Stillinger-Weber (force field) predicts that Cd2Zn2Se3Te in Pmm2 (remark: without LO-TO splitting) has a top optical phonon of 308 cm⁻¹.
MACE-MPA-0 (machine-learned potential) gives TaMo<sub>5</sub>N<sub>6</sub> in C2/m a shear modulus (Hill average) of 191.8 GPa and a Young's modulus (Hill average) of 496.5 GPa.